## Al3 Fe2 La1 [P6/mmm]
r2SCAN meta-GGA results
mean atomic volume: 17.9 Å³ per atom

## Tm2Hf2O7 [Ama2]
HSE06 hybrid DFT results
remark: 4f moments left out
total magnetic moment per atom: 0.00 μB per atom

## As4 Hg5 Rh2 [P4/mnc]
r²SCAN+rVV10 results
ρ_calc: 10.90 g/cc
formation energy with respect to competing phases: 286 meV atom⁻¹
E_coh: 2.54 eV per atom
D(EF): 0.42 per eV per atom

## Ca1 La1 Ni1 O6 Ta1 [Pc]
r²SCAN+U results
mean atomic volume: 12.2 Å³ per atom

## As7 Ga6 Ir1 Li2 [C2]
r²SCAN+rVV10 results
mean atomic volume: 20.5 Å³ per atom

## Hg2 O4 S4 [P-1]
r²SCAN+rVV10 results
E_form: -0.71 eV per atom

## As1 Hf3 N3(2-1-11) surface [P-31m]
r2SCAN meta-GGA results
E_surf: 0.96 J m-2

## ZrSiO [P4/nmm]
DFT (PBEsol) results
bulk elastic modulus: 186 GPa